Calculations on the band of the bend of OH bonded to Si (mixed with the Si-O stretch of OH bonded to Si; motion of the slab's own bonds; the lower in wavenumber of 2 such; 4 modes per cell) at the reacting site before the step O-MoOCl3* + NH3 → O-MoOCl2(NH2)* + HCl (earlier: MoOCl4 binds at O-H and loses Cl as HCl) on α-cristobalite SiO2(101) with 4.9 single silanols per nm² (1.6 nm² cell) with GGA-PBEsol (remark: not checked against measurements) yield an out-of-plane IR intensity per cell of 110 km/mol.